Simulation summary

We ran revPBE on the (111) surface plane of gold (Au) (Fm-3m) (4.7 Å slab) and found that its average DOS within approximately ±0.2 eV of the Fermi level is 0.309 states/eV per atom.
When the (010) surface of MgYRu (Cmcm) (13.6 Å film) is calculated with GGA-PBEsol, the average DOS within approximately ±0.2 eV of the Fermi level is 0.976 states/eV per atom.